Task: estimate the r2SCAN result for W at the Σ9 (221)[1-10] symmetric tilt grain boundary in bcc Mo (replacing Mo, 1.12 solute atoms per nm²) (remark: the solute's site lies off the boundary plane).
Answer: minimum W-Mo distance 2.72 Å, net Bader charge of the W solute atom -0.14 e and solute-induced expansion normal to the boundary (relative to the clean boundary) 0.00 Å